Th2S2SeH2 (R-3m), sheet, 2 layers
functional: rVV10
remark: doubtful
hole mass (harmonic mean over directions): 1.020 m_e

monoclinic In<sub>3</sub>GaAl<sub>2</sub>As<sub>5</sub>P (Cm, no. 8)
functional: DFT (r2SCAN)
hole mass (harmonic mean over directions): 0.168 m_e
energy of mixing from In3GaAl2As6 and In3GaAl2P6 in the Cm structure: -0.213 meV/atom

orthorhombic cadmium magnesium zinc telluride CdMg<sub>2</sub>ZnTe<sub>4</sub> (Pmm2, no. 25)
functional: optB88-vdW
hole mass (harmonic mean over directions): 0.337 m_e

orthorhombic Ca<sub>3</sub>MgS<sub>2</sub>O<sub>2</sub> (Cmmm, no. 65)
functional: mTASK
hole mass (harmonic mean over directions): 1.064 m_e

monoclinic In<sub>2</sub>Al<sub>2</sub>Te<sub>5</sub>S (Cm, no. 8)
functional: r2SCAN+D3(BJ)-ATM
hole mass (harmonic mean over directions): 0.525 m_e
energy of mixing from InAlS3 and InAlTe3 in the Cmc21 structure: 35.52 meV/atom

monoclinic chromium aluminum selenide CrAlSe<sub>3</sub> (P2<sub>1</sub>/m, no. 11)
functional: HISS
hole mass (harmonic mean over directions): 0.536 m_e
largest spin moment on one atom: 3.182 μB

SrSbAsO6 (P312)
functional: DFT (r2SCAN)
remark: doubtful
hole mass (harmonic mean over directions): 4.452 m_e

triclinic C<sub>3</sub>NH<sub>5</sub>Br (P-1, no. 2), two-dimensional crystal, 2-layer
functional: HSE06+D3
remark: doubtful
hole mass (harmonic mean over directions): 6.077 m_e

Lu3Te2SeH3 (R32)
functional: DFT (r2SCAN)
hole mass (harmonic mean over directions): 0.196 m_e
shear modulus (Hill average): 58.85 GPa
Young's modulus (Hill average): 142.1 GPa
energy of mixing from LuTeH and LuSeH in the P-6m2 structure: 24.75 meV/atom
Poisson's ratio (Hill average): 0.207
longitudinal speed of sound in a polycrystal: 4.186 km/s

Hf2PtNiSi2 (R3m)
functional: DFT-PBEsol
hole mass (harmonic mean over directions): 0.717 m_e
shear modulus (Hill average): 77.81 GPa
Young's modulus (Hill average): 202.3 GPa
elastic constant C11: 272.0 GPa
elastic constant C12: 120.7 GPa
elastic constant C13: 110.6 GPa

rhombohedral CdAt<sub>2</sub> (R-3m, no. 166), two-dimensional crystal, 1-layer
functional: rVV10
hole mass (harmonic mean over directions): 0.573 m_e

monoclinic SnPtS<sub>3</sub>Se (Cm, no. 8)
functional: r2SCAN+D3(BJ)
hole mass (harmonic mean over directions): 0.807 m_e

Te2Se (P63mc)
functional: DFT (LDA)
remark: doubtful
hole mass (harmonic mean over directions): 0.296 m_e

rhombohedral sodium aluminum lead oxide NaAlPb<sub>2</sub>O<sub>6</sub> (R3, no. 146)
functional: hybrid DFT (HSE06)
remark: doubtful
hole mass (harmonic mean over directions): 3.000 m_e

PdSeICl (P-1)
functional: r2SCAN+rVV10
hole mass (harmonic mean over directions): 0.876 m_e

orthorhombic lanthanum copper oxide LaCuO<sub>3</sub> (Pbcm, no. 57)
functional: DFT-PBEsol
remark: doubtful
hole mass (harmonic mean over directions): 2.062 m_e

tetragonal sodium tetrathiotantalate (Na<sub>3</sub>TaS<sub>4</sub>) (I-42m, no. 121)
functional: HISS
remark: doubtful
hole mass (harmonic mean over directions): 3.250 m_e

orthorhombic Sn<sub>2</sub>SSe<sub>3</sub> (Pmn2<sub>1</sub>, no. 31)
functional: MGGAC
hole mass (harmonic mean over directions): 0.560 m_e

rhombohedral Os<sub>4</sub>SiGe<sub>3</sub> (R3, no. 146)
functional: DFT (r2SCAN)
hole mass (harmonic mean over directions): 0.813 m_e
median energy of the optical transitions: 2.982 eV
energy of mixing from OsGe and OsSi in the P213 structure: 9.225 meV/atom

orthorhombic GaBN<sub>2</sub> (Amm2, no. 38)
functional: DFT (LDA)
hole mass (harmonic mean over directions): 1.600 m_e

tetragonal Cs<sub>2</sub>GeF<sub>2</sub>Cl<sub>4</sub> (I4/mmm, no. 139)
functional: DFT-PBEsol
remark: doubtful
hole mass (harmonic mean over directions): 1.460 m_e

rhombohedral W<sub>3</sub>SeO<sub>12</sub> (R-3, no. 148)
functional: EV93
remark: doubtful
hole mass (harmonic mean over directions): 3.970 m_e

Ca4PoTe3 (Pm-3m)
functional: DFT (r2SCAN)
hole mass (harmonic mean over directions): 0.326 m_e
shear modulus (Hill average): 25.48 GPa
Young's modulus (Hill average): 62.72 GPa
energy of mixing from CaPo and CaTe in the Fm-3m structure: 3.807 meV/atom
Poisson's ratio (Hill average): 0.231
longitudinal speed of sound in a polycrystal: 3.934 km/s

monoclinic LiH<sub>2</sub>N (C2/c, no. 15), two-dimensional crystal, 2-layer
functional: DFT (LDA)
hole mass (harmonic mean over directions): 0.905 m_e